Compound; Space group; Case; Functional; Remark; Result
diamond (C); -; substitutional In dopant (In_C), charge 0, spin 1/2, about C3v symmetry, nucleus: C with 4 C at 1.52 to 1.55 Å, 5.41 Å from the atom with the most spin, mean of 3 alike; r2SCAN on HSE06 geometries; in a test radical the isotropic part was over 25% off the all-electron value; "isotropic ¹³C hyperfine coupling constant 5.79 MHz; ¹³C anisotropic hyperfine parameter b (A∥ = a + 2b) 1.37 MHz"
4H-SiC; #186; Mg–N complex (Mg_Si–N_C), 4H polytype, charge +1, spin 1, on the hexagonal site of C and the quasi-cubic site of Si, about Cs symmetry, nucleus: C with 3 Si at 1.85 to 1.87 Å and 1 Mg at 2.13 Å, with the most spin, mean of 2 alike; HSE06; -; "isotropic ¹³C hyperfine coupling constant 18.5 MHz; ¹³C anisotropic hyperfine parameter b (A∥ = a + 2b) 21.2 MHz; integrated spin magnetization in the atom's Voronoi volume 0.448 electrons; local s-channel spin population (PAW-sphere projection) 0.013 electrons; integrated p spin density inside the atomic PAW sphere 0.242 electrons"